DFT-r2SCAN run on Cd4MgZn3Se3Te5 (space group Pm) finished: atomic volume = 29.9 Å^3/atom
DFT (LDA) run on HfNbS4 (space group P-3m1), V_S[0] center (next to 3 Hf), 24-atom simulation cell, with respect to the elemental phases (remark: doubtful: it includes the strain energy of another functional's geometry) finished: formation energy E_f = 4.53 eV
DFT-PBE run on Hf2ZrTiSi8 (space group Pm), neutral Zr-on-Hf antisite (site 2 of 2), 24-atom cell, from the pure elements (remark: doubtful: it includes the strain energy of another functional's geometry) finished: formation energy E_f = -0.26 eV
DFT-PBE run on ferric oxide(0001) surface (space group R-3c), 8.9-Å-thick slab finished: magnetization M = 1.19 μB/atom